First-principles data

Q: What does PBEsol on HSE06 geometries give for the (V_Si–S_C) defect complex in 4H-SiC (4H polytype, charge 0, spin 1, on the hexagonal site of C and the hexagonal site of Si, about Cs symmetry, nucleus: Si with 4 C at 1.83 to 1.91 Å, 1.83 Å from the atom with the most spin, mean of 2 alike, the higher in isotropic coupling's size of 2 such)?
A: The atomic spin population (Voronoi partitioning) is 0.014 electrons.

Task: estimate the HSE06 result for the (W_Hf–La_Hf) defect complex in ordered Hf0.5Zr0.5O2 (Pc) (polar orthorhombic phase, Hf and Zr in alternate (001) planes, charge -2, spin 3/2, about C1 symmetry, nucleus: Zr with 7 O at 2.05 to 2.31 Å, 3.46 Å from the atom with the most spin).
Answer: atomic spin population (Voronoi partitioning) 0.013 electrons, atomic s spin population ρ_s (PAW sphere) 0.004 electrons and d-projected spin magnetization within the atom's PAW sphere 0.010 electrons